ordered PbS₀.₅Te₀.₅ in Fddd (I-4m2 order) was studied in DFT (PBEsol), where its energy relative to the I41/amd order equals 0.000 meV/atom.
Within DFT (PBEsol), NaBiS₂ in Pmmn is found to have an energy relative to the I41/amd order of -5.337 meV/atom.
Cd2SSe in C2/m was studied in r2SCAN meta-GGA, where its energy relative to the I41/amd order equals 0.259 meV/atom.
Within HSEsol, La₂BiTe in Pmmn (remark: doubtful: it includes the strain energy of another functional's geometry) is found to have an energy relative to the I41/amd order of 4.690 meV/atom.